Computed values

Within SevenNet-0 (machine-learned potential), BAl2N2As [P3m1] (remark: without LO-TO splitting) is found to have a highest-frequency Γ mode without LO–TO splitting of 903 cm^-1. NaAc2OsSe6 [Fm-3m] was studied in DFT-PBEsol (remark: without LO-TO splitting), where its highest-frequency Γ mode without LO–TO splitting equals 327 cm^-1. Within SevenNet-0 (machine-learned potential), PbReF6 [R-3m] (remark: without LO-TO splitting) is found to have a highest-frequency Γ mode without LO–TO splitting of 588 cm^-1. Within SevenNet-0 (machine-learned potential), Cs2Ba2AsSb [P4mm] (remark: doubtful: it relaxed to a cell whose proportions differ from the given one's by over 8%; without LO-TO splitting) is found to have a highest-frequency Γ mode without LO–TO splitting of 102 cm^-1. K2Ga2As3 [P2_1/c] (+2.25% uniaxial strain parallel to [100]) was studied in DFT-PBEsol (remark: without LO-TO splitting), where its highest-frequency Γ mode without LO–TO splitting equals 250 cm^-1. Within DFT-PBEsol, Gd2NBi [P4/nmm] (remark: without LO-TO splitting) is found to have a highest-frequency Γ mode without LO–TO splitting of 496 cm^-1. Within PET-OMat-S (machine-learned potential), Pb3Cd2Se2Te3 [R3m] (remark: without LO-TO splitting) is found to have a highest-frequency Γ mode without LO–TO splitting of 136 cm^-1. Cd4SnS5 [I4/mmm] was studied in MACE-MPA-0 (machine-learned potential) (remark: without LO-TO splitting), where its highest-frequency Γ mode without LO–TO splitting equals 242 cm^-1. magnesium boron nitride (Mg3BN3) [P4/mmm] (-0.75% isotropic strain within the (100) plane) was studied in SOGGA11 (remark: without LO-TO splitting), where its highest-frequency Γ mode without LO–TO splitting equals 1753 cm^-1. Within DFT-PBEsol, Au4Ga3Pb3 [P3m1] (remark: without LO-TO splitting) is found to have a highest-frequency Γ mode without LO–TO splitting of 168 cm^-1. Within SevenNet-l3i5 (machine-learned potential), V2Ru [P-3m1] (remark: without LO-TO splitting) is found to have a highest-frequency Γ mode without LO–TO splitting of 202 cm^-1. AuCu5Sn2 [Pmm2] was studied in SevenNet-l3i5 (machine-learned potential) (remark: without LO-TO splitting), where its highest-frequency Γ mode without LO–TO splitting equals 198 cm^-1.